{"compound": "Lu5Co6Ni5", "space_group": "Imm2, orthorhombic", "method": "r2SCAN", "bulk modulus [GPa]": 131}